First-principles data

* AlN, -0.8% biaxial strain in the (0001) plane: LDA lattice parameter along the a axis 3.070 angstrom, lattice constant c 4.978 angstrom, crystallographic density Dx 3.351 g/cm³, mean nearest-neighbour (NN) spacing 1.871 angstrom, shortest bond length from Al to its first coordination sphere 1.871 angstrom, distance from aluminum to the furthest atom in its first coordination sphere 1.889 angstrom [measured: unstrained AlN (wurtzite, P63mc): a = 3.112 Å, density = 3230 kg/m³ (300 K)]
* Mn12SmC6 (R-3m): PBE formation energy from the elements -0.1 eV/atom
* NbS2, nanosheet: r²SCAN N(E) within ~0.2 eV of EF 0.893 states/eV per atom
* ordered CdS0.5Se0.5, nanosheet: PBE direction-averaged hole mass mh (harmonic mean) 0.251 m_e
* Ni9PtRu2 (P4/mmm): PBE crystallographic density Dx 10.74 g/cm³, mean nearest-neighbour (NN) spacing 2.536 angstrom, lattice parameter along the a axis 3.636 angstrom, lattice constant c 10.82 angstrom, mean Ru-site bond distance (CN = 12) 2.551 angstrom
* rhombohedral Sb (R-3m), at 4 GPa: LDA (remark: doubtful) N(E) within ~0.2 eV of EF 0.106 states/eV per atom
* VSSe (P3m1), -0.8% biaxial strain in the (0001) plane: PBE+D3(BJ) cell volume per atom 17 Å^3/atom
* defect chalcopyrite HgGa2Te4 (I-4): r²SCAN crystallographic density Dx 6.167 g/cm³, mean nearest-neighbour (NN) spacing 2.670 angstrom, lattice parameter along the a axis 6.208 angstrom, lattice constant c 11.88 angstrom, mean Te-site bond distance (CN = 3) 2.711 angstrom [measured: density = 6.42 g/cm³ (tetragonal defect chalcopyrite type, directly measured density), a = 6.005 Å (tetragonal defect chalcopyrite type)]
* CsCoV2O7 (P2/c): PBE+U highest spin moment of any atom 0.000 μB
* hexagonal NiSe (P6_3/mmc): LDA N(E) within ~0.2 eV of EF 0.607 states/eV per atom, avg. Fermi velocity vF 4.343 10⁵ m/s
* L12 MnPt3 (Pm-3m), at 6 GPa: LDA theoretical energy gap 0.0 eV
* GaK2BO4 (F-43m): PBEsol (remark: doubtful) direction-averaged hole mass mh (harmonic mean) 2.172 m_e